First-principles data

At the PBEsol level, substitutional C on the N site in the TiN(001)/m-HfO2(010)/TiN(001) metal–insulator–metal stack (outermost electrode layer at interface 1, site coordinated by 5 Ti, 9.4×10¹³ cm⁻²) (remark: one site in one model; only its sign was checked against measurements) shows a shift in electron barrier height (positive if the EWF increases) of 0.00 eV.

According to LAK, C on O's site in a stack of orthorhombic Hf0.5Zr0.5O2 between W(001) electrodes with 6.0 more O per nm² (topmost electrode plane facing the oxide at interface 1, 1 W + 2 Zr ligands, Ns = 7.5×10¹³ cm⁻²) (remark: one site in one model; the defect moves or rebonds away from this site; only its sign was checked against measurements) has a shift in electron barrier height (positive if the EWF increases) of -0.23 eV.

At the r²SCAN level, Al on Hf's site in a stack of monoclinic HfO2(001) between Ti3AlC(001) electrodes (2.8 Å from the electrode surface plane at interface 1, coordinated by 6 O, 7.5×10¹³ cm⁻²) (remark: one site in one model; only its sign was checked against measurements) shows a shift in electron barrier height (positive if the EWF increases) of 0.18 eV.

At the PBEsol level, interstitial chlorine in a stack of amorphous Al2O3 sandwiched between Mo(110) electrodes (N = 8.9×10¹³ cm⁻², 2.6 Å from the electrode's outermost plane at interface 1) (remark: one site in one model; only its sign was checked against measurements) shows a shift in electron barrier height (positive if the EWF increases) of 0.17 eV.

According to PBEsol, interstitial F in a stack of amorphous HfO2 and amorphous SiO2 between TiN(001) electrodes with 1.7 more O per nm² (1.8 Å from the electrode's outer plane at interface 1 (with the amorphous HfO2), 8.6×10¹³ per cm²) (remark: one site in one model; includes a wider rearrangement of the stack; only its sign was checked against measurements) has a shift in electron barrier height (positive if the EWF increases) of -0.16 eV.

At the PBEsol level, La on Al's site in a stack of amorphous Al2O3 between TaN(001) electrodes with 4.8 more O per nm² (2.6 Å from the electrode's outer plane at interface 1, at a site bonded to 4 O, 8.0×10¹³ per cm²) (remark: one site in one model; includes a wider rearrangement of the stack; only its sign was checked against measurements) shows a shift in electron barrier height (positive if the EWF increases) of 0.32 eV.

At the HSE06 level, Ti on Zr's site in a stack of monoclinic ZrO2(010) between TiN(001) electrodes (2.0 Å from the electrode's outer plane at interface 1, at a site bonded to 1 N + 6 O, 9.2×10¹³ per cm²) (remark: one site in one model; only its sign was checked against measurements) shows a shift in electron barrier height (positive if the EWF increases) of 0.33 eV.

According to r²SCAN, V_N in the a-SiO2/TiN(001) stack (two TiN(001) electrodes, O excess of 1.7 nm⁻²) (within the electrode, d = 4.2 Å from interface 1, site with 6 Ti bonds, 8.6×10¹³ cm^-2) (remark: one site in one model; only its sign was checked against measurements) has a shift in electron barrier height (positive if the EWF increases) of 0.00 eV.